DFT results

| Crystal | Space group | System | measured | Functional | Result |
|---|---|---|---|---|---|
| Rh₂NiTi | P4₂/mmc | - | - | r²SCAN | bulk modulus 239 GPa |
| Cu2CdSiSe4 | Pmn21 | - | - | r²SCAN | average volume per atom 22.4 Å3/atom |
| Hf₆NTe₂ | P2₁2₁2 | - | - | r²SCAN | average volume per atom 22.2 Å3/atom |
| MoNbAlO₆ (100) | Cmmm | - | - | RPBE | H adsorption energy (RPBE) -0.37 eV |
| Os₃La₂B₅ (110) | C2 | - | - | r²SCAN+rVV10 | surface energy γ 1.20 J m⁻² |
| Ca2BN2H | I4/mmm | - | - | r²SCAN0 | theoretical bandgap 4.33 eV |
| MgLi₂GeSe₄ | I4̄2m | - | MgLi2GeSe4 (orthorhombic): density = 3.686 g/cm³ (single crystal, 153 K, calculated from X-ray cell) | r²SCAN | crystallographic density D_x 3.69 g/cm3; energy relative to competing phases 10 meV/atom; cohesive energy E_c 3.41 eV per atom |
| CoYSi₃ | I4mm | - | - | r²SCAN | G-modulus 78 GPa; elastic modulus (E) 195 GPa |
| Tb₂BaO₄ | Cmcm | - | - | r²SCAN | equilibrium crystal shape (ECS) elongation 1.19; Wulff shape flatness 1.04; area fraction of the dominant facet family in the Wulff shape 54 %; ⟨γ⟩_Wulff 0.91 J m⁻²; energy of formation for a particle 5 nanometres in size -3.414 eV per atom; degree of sphericity of the equilibrium crystal habit 0.88 |
| MgAc₂GeO₆ (112̄0) | R32 | - | - | r²SCAN | surface energy γ 1.35 J m⁻² |
| HfZn₇PO₄N₅ | Cc | - | - | HSE06 | net magnetization 0.00 μB/atom |
| K6FeW2O12 | C2/m | - | - | r²SCAN+U | heat of formation -2.00 eV per atom |
| BaTb2S4 | Pnma | (101) surface | - | r²SCAN | surface energy γ 0.74 J m⁻² |
| Ti₃Zr₃Sr₄O₁₆ | I4̄m2 | - | - | r²SCAN | net magnetization 0.00 μB/atom |
| Zr8C2N | C2/m | - | - | r²SCAN+rVV10 | net magnetization 0.00 μB/atom |
| Sc₃TlK₂O₆ | C2/m | - | - | HSEsol | theoretical bandgap 3.76 eV |
| OsAlLaBaSiO₃ (001) | P4/nmm | - | - | r²SCAN | work function 1.81 eV |
| LaGeSe (103) | P4/nmm | - | - | r²SCAN | surface energy γ 0.37 J m⁻² |
| Pd₉Co₄Fe₃Mn₂ | P4/mmm | - | - | r²SCAN | bulk modulus 178 GPa |
| Au₃Ta₁₆C₈Sb₃ | Imm2 | - | - | r²SCAN | heat of formation -0.53 eV per atom |
| Cu₃LuO₆ | C2/m | - | - | r²SCAN+U+rVV10 | G-modulus 41 GPa; elastic modulus (E) 108 GPa |
| Y2Pd5Si2 | P4/mmm | - | - | r²SCAN | average volume per atom 17.1 Å3/atom |
| CaNa₃Cs₄SbTe₃ | C2/m | - | - | r²SCAN+rVV10 | heat of formation -1.18 eV per atom |
| YTh2C6 | C2/c | - | - | PBEsol | heat of formation -0.22 eV per atom |